{"formula": "NiPd", "sg": "P-3m1, no. 164", "xc": "MACE-MPA-0 (machine-learned potential)", "formation energy [eV/atom]": 0.07}
{"formula": "Mo4S6TeSe", "case": "2D sheet", "xc": "PBEsol", "mean electron effective mass [m_e]": 0.63}
{"formula": "TiMo4", "sg": "I4/m, no. 87", "xc": "LDA", "remark": "doubtful: it includes the strain energy of another functional's geometry", "formation energy [eV/atom]": -0.12}
{"formula": "HfTiSiGeO8", "sg": "I-4m2, no. 119", "xc": "MS2", "hole mass (harmonic mean over directions) [m_e]": 2.250}
{"formula": "BaMgGe", "case": "slab cut parallel to the (100) plane, about 12 Å thick", "xc": "PBEsol", "lattice constant a [Å]": 4.633, "lattice constant b [Å]": 7.812, "mean distance to the nearest neighbour [Å]": 2.959, "height between the outermost atoms [Å]": 9.432}
{"formula": "HfSnSe2Te2", "sg": "P2/m, no. 10", "case": "2D sheet, 1 layer", "xc": "rVV10", "remark": "doubtful: the k-mesh, or the interpolation on it, may be too coarse", "density of states within about 0.2 eV of the Fermi level [states/eV per atom]": 0.305}
{"formula": "HfZr3N4", "sg": "P-6m2, no. 187", "case": "B_N (next to 3 Hf and 3 Zr), 1 in 16", "xc": "PBE", "density of states within about 0.4 eV of the Fermi level [states/eV per atom]": 0.277}
{"formula": "C54 titanium disilicide", "case": "(010) facet, 8.3 Å film", "xc": "PET-MAD-S 1.6 (machine-learned potential)", "surface energy [J/m2]": 2.04}
{"formula": "Nb4CN2", "sg": "I-4m2", "case": "neutral N interstitial, 35-atom cell", "xc": "PBEsol", "density of states within about 0.4 eV of the Fermi level [states/eV per atom]": 0.415}
{"formula": "CsRbGeF6", "sg": "F-43m, no. 216", "case": "neutral Cs_Rb, 36-atom cell, from the pure elements", "xc": "MACE-MPA-0 (machine-learned potential)", "formation energy [eV]": -0.10}
{"formula": "Mo3NbV2S12", "case": "2D sheet", "xc": "PET-OMAD-S (machine-learned potential)", "formation energy [eV/atom]": -1.00}
{"formula": "alpha-lanthanum sulfide", "case": "(010) facet, 8.2 Å film", "xc": "LDA", "ionization energy [eV]": 5.11}
{"formula": "gallium bismuthide", "case": "slab cut parallel to the (110) plane, about 9 Å thick, with P for the outermost Bi", "xc": "PBE", "remark": "doubtful", "work function [eV]": 4.60}
{"formula": "WGeSi", "sg": "I4mm, no. 107", "case": "Zn_Si, 1 in 9", "xc": "PBEsol", "density of states within about 0.4 eV of the Fermi level [states/eV per atom]": 0.252}
{"formula": "In2Ga3Sb5", "sg": "C2, no. 5", "xc": "r2SCAN", "lattice constant a [Å]": 14.03, "lattice constant b [Å]": 6.311, "lattice constant c [Å]": 9.926}
{"formula": "Ta2SiGe", "sg": "Imm2, no. 44", "case": "neutral Va_Ta, 32-atom cell", "xc": "r2SCAN+SOC", "density of states within about 0.4 eV of the Fermi level [states/eV per atom]": 0.432}